Simulation summary

A neutral oxygen vacancy in AgNO3 (R-3c, #167) (30-atom supercell, elemental reference states) was studied in DFT-LDA (remark: doubtful: it includes the strain energy of another functional's geometry), where its formation energy equals 1.64 eV.